Simulation summary

hexagonal close-packed columbium by DFT-LDA (remark: doubtful: it includes the strain energy of another functional's geometry) => structural energy difference ΔE relative to the bcc phase 320.9 meV atom⁻¹
In3NP2 (space group P3m1) by DFT (PBE) => E_f 0.01 eV atom⁻¹
monoclinic GaInSc2O6 (space group Cm, no. 8) by DFT (PBEsol) => electron effective mass m* 0.40 m_e
tetragonal PdAgNaH4 (space group P4_2/mmc, no. 131) by DFT (PBE) => harmonic mean of the directional hole effective masses 1.314 m_e, highest zone-center phonon frequency of the computed cell 1804 cm⁻¹, total energy with respect to the I-4m2-ordered phase 3.419 meV atom⁻¹
tetragonal W2TiN3 (space group I4/mmm, no. 139) by DFT (PBEsol) => density of states within about 0.2 eV of the Fermi energy 0.501 states/eV per atom
monoclinic Sn4Cu3Au (space group C2, no. 5), under biaxial strain of -0.5% in the (001) plane by r2SCAN meta-GGA => lattice parameter a 11.05 Å, b 7.259 Å, cell parameter along the c axis 8.439 Å, density ρ 9.130 g/cc, mean NN distance 2.597 Å, shortest Au nearest-neighbour distance 2.610 Å
trigonal PtMo2TiS8 (space group P3m1, no. 156) by PBE+D3(BJ) => density ρ 5.405 g/cc, mean NN distance 2.409 Å, lattice parameter a 3.229 Å, cell parameter along the c axis 23.52 Å, average Pt-site bond length (6 nearest neighbors) 2.425 Å
triclinic Ag5Cr8O16 (space group P-1, no. 2) by r2SCAN meta-GGA => highest spin moment of any atom 2.750 μ_B
monoclinic CrW2Ta2Ti (space group C2/m, no. 12), +3.6% [100] uniaxial strain by SevenNet-l3i5 (machine-learned potential) => V/N 16.5 Å^3/atom
TiMo2 (space group Fmmm) by DFT (PBE) => density of states within about 0.2 eV of the Fermi energy 1.045 states/eV per atom, mean Fermi speed 4.511 10⁵ m/s
rhombohedral ZnPbS2 (space group R-3m, no. 166) by DFT (PBE) => lattice parameter a 3.889 Å, cell parameter along the c axis 19.56 Å, density ρ 6.545 g/cc, mean NN distance 2.699 Å
monoclinic CrTi3Zr3N7 (space group Cm, no. 8) by MACE-MPA-0 (machine-learned potential) => Voigt–Reuss–Hill shear modulus 115.0 GPa, VRH Young's modulus 296.7 GPa, Poisson's ratio (Hill) 0.289, polycrystalline longitudinal sound velocity 7.857 km s⁻¹, transverse elastic wave velocity in the polycrystal 4.276 km s⁻¹, Debye temperature from elastic wave velocities 644.5 K
BiSbGa2Te6, two-dimensional (2D) nanosheet, biaxial strain ε∥ = +1.5% by GLLB-SC => electron effective mass m* 0.23 m_e
monoclinic PtIrMn3Mo3 (space group Pm, no. 6) by vdW-DF-C09 => density of states within about 0.2 eV of the Fermi energy 1.160 states/eV per atom
rhombohedral Zn5S3Se2 (space group R3m, no. 160), +3% shear deformation between [0001] and [1-100] by DFT (PBEsol) => calculated minimum vertical band gap 1.485 eV
rhombohedral Pb2GeSi (space group R3m, no. 160) by DFT (PBEsol) => V/N 30.4 Å^3/atom